Calculated properties

At the r2SCAN meta-GGA level, cubic sodium thioarsenite (Na3AsS3) (P213) shows a shear modulus of elasticity of 14.0 GPa, a Young's modulus of elasticity of 35.5 GPa, a transverse contraction ratio of 0.27, a mass density of 2.57 g/cc, a bulk modulus of 25.2 GPa and a universal anisotropy factor AU of 0.05. Measurements on Na3AsS3 (P213) find a density of 2.47 g/cm³.
At the r2SCAN meta-GGA level, Y2MgNi9 (R3m) shows a shear modulus of elasticity of 65.6 GPa, a Young's modulus of elasticity of 171 GPa, a transverse contraction ratio of 0.31, a mass density of 7.44 g/cc, a bulk modulus of 147 GPa and a universal anisotropy factor AU of 0.26.
At the r2SCAN+U level, double perovskite La2ZnMnO6 shows a shear modulus of elasticity of 74.3 GPa, a Young's modulus of elasticity of 194 GPa, a transverse contraction ratio of 0.30, a mass density of 6.92 g/cc, a bulk modulus of 162 GPa and a universal anisotropy factor AU of 0.10.
At the r2SCAN+rVV10 level, orthorhombic intermetallic Ba2PdBi3 (Pmm2) shows a shear modulus of elasticity of 10.3 GPa, a Young's modulus of elasticity of 28.5 GPa, a transverse contraction ratio of 0.38, a mass density of 7.94 g/cc, a bulk modulus of 36.0 GPa and a universal anisotropy factor AU of 6.6.
At the r2SCAN meta-GGA level, rhombohedral Ba2CaB6O12 (R-3c) shows a shear modulus of elasticity of 21.3 GPa, a Young's modulus of elasticity of 56.6 GPa, a transverse contraction ratio of 0.33, a mass density of 3.61 g/cc, a bulk modulus of 48.4 GPa and a universal anisotropy factor AU of 7.8.
According to r2SCAN meta-GGA, MgPd8Al2 (Immm) has a shear modulus of elasticity of 47.5 GPa, a Young's modulus of elasticity of 129 GPa, a transverse contraction ratio of 0.36, a mass density of 9.31 g/cc, a bulk modulus of 151 GPa and a universal anisotropy factor AU of 0.59.
According to r2SCAN meta-GGA, orthorhombic intermetallic Pr3Tl5 (Cmcm) has a shear modulus of elasticity of 24.0 GPa, a Young's modulus of elasticity of 63.1 GPa, a transverse contraction ratio of 0.31, a mass density of 10.3 g/cc, a bulk modulus of 56.5 GPa and a universal anisotropy factor AU of 0.09.
At the r2SCAN+rVV10 level, orthorhombic intermetallic BaPdSnBi (Cmcm) shows a shear modulus of elasticity of 23.0 GPa, a Young's modulus of elasticity of 60.8 GPa, a transverse contraction ratio of 0.32, a mass density of 8.18 g/cc, a bulk modulus of 56.3 GPa and a universal anisotropy factor AU of 0.17.